Computed values

AgV4O10 in P1 was studied in r2SCAN+U, where its K/G equals 3.51, its P-wave velocity VP equals 4.77 km s⁻¹, its transverse acoustic velocity equals 2.17 km s⁻¹, its average sound velocity equals 2.44 km s⁻¹, its Debye temperature equals 314 K and its minimum lattice thermal conductivity equals 0.94 W/(m K).

Li2C2O4 in P2_1/c was studied in r2SCAN, where its K/G equals 1.31, its P-wave velocity VP equals 5.14 km s⁻¹, its transverse acoustic velocity equals 3.16 km s⁻¹, its average sound velocity equals 3.49 km s⁻¹, its Debye temperature equals 489 K and its minimum lattice thermal conductivity equals 1.4 W/(m K).

Within r2SCAN, Ba7Pd(BO3)6 in R-3 is found to have a K/G of 2.31, a P-wave velocity VP of 4.72 km s⁻¹, a transverse acoustic velocity of 2.47 km s⁻¹, an average sound velocity of 2.76 km s⁻¹, a Debye temperature of 336 K and a minimum lattice thermal conductivity of 0.90 W/(m K).

ordered Hf0.5Ti0.5Sb0.5As0.5 in P-3m1 was studied in r2SCAN (remark: metallic, and in good metals electrons carry most of the heat), where its K/G equals 1.81, its P-wave velocity VP equals 4.83 km s⁻¹, its transverse acoustic velocity equals 2.72 km s⁻¹, its average sound velocity equals 3.03 km s⁻¹, its Debye temperature equals 330 K and its minimum lattice thermal conductivity equals 0.77 W/(m K).

SrCuP2O7 in P2_1/c was studied in r2SCAN, where its K/G equals 1.86, its P-wave velocity VP equals 5.66 km s⁻¹, its transverse acoustic velocity equals 3.16 km s⁻¹, its average sound velocity equals 3.52 km s⁻¹, its Debye temperature equals 453 K and its minimum lattice thermal conductivity equals 1.2 W/(m K).

Within r2SCAN+rVV10, Sr3GeSe4 in Pmn21 is found to have a K/G of 1.88, a P-wave velocity VP of 3.93 km s⁻¹, a transverse acoustic velocity of 2.19 km s⁻¹, an average sound velocity of 2.44 km s⁻¹, a Debye temperature of 235 K and a minimum lattice thermal conductivity of 0.49 W/(m K).

K2TcI6 in P2_1/c was studied in r2SCAN+rVV10, where its K/G equals 2.71, its P-wave velocity VP equals 2.19 km s⁻¹, its transverse acoustic velocity equals 1.09 km s⁻¹, its average sound velocity equals 1.22 km s⁻¹, its Debye temperature equals 108 K and its minimum lattice thermal conductivity equals 0.21 W/(m K).

Within r2SCAN, Pd2HfSi in Cmcm (remark: metallic, and in good metals electrons carry most of the heat) is found to have a K/G of 2.55, a P-wave velocity VP of 5.08 km s⁻¹, a transverse acoustic velocity of 2.58 km s⁻¹, an average sound velocity of 2.89 km s⁻¹, a Debye temperature of 343 K and a minimum lattice thermal conductivity of 0.90 W/(m K).

La2Pt9Al in Cmmm was studied in r2SCAN (remark: metallic, and in good metals electrons carry most of the heat), where its K/G equals 2.70, its P-wave velocity VP equals 4.23 km s⁻¹, its transverse acoustic velocity equals 2.10 km s⁻¹, its average sound velocity equals 2.36 km s⁻¹, its Debye temperature equals 266 K and its minimum lattice thermal conductivity equals 0.67 W/(m K).

CaNbF7 in P2_1/m was studied in r2SCAN, where its K/G equals 2.46, its P-wave velocity VP equals 4.94 km s⁻¹, its transverse acoustic velocity equals 2.54 km s⁻¹, its average sound velocity equals 2.84 km s⁻¹, its Debye temperature equals 369 K and its minimum lattice thermal conductivity equals 1.1 W/(m K).

CrF3 in Pnma was studied in r2SCAN+U, where its K/G equals 0.98, its P-wave velocity VP equals 5.30 km s⁻¹, its transverse acoustic velocity equals 3.48 km s⁻¹, its average sound velocity equals 3.81 km s⁻¹, its Debye temperature equals 496 K and its minimum lattice thermal conductivity equals 1.3 W/(m K).

YAg2Al2 in P4/nmm was studied in r2SCAN (remark: metallic, and in good metals electrons carry most of the heat), where its K/G equals 2.95, its P-wave velocity VP equals 4.69 km s⁻¹, its transverse acoustic velocity equals 2.27 km s⁻¹, its average sound velocity equals 2.55 km s⁻¹, its Debye temperature equals 281 K and its minimum lattice thermal conductivity equals 0.70 W/(m K).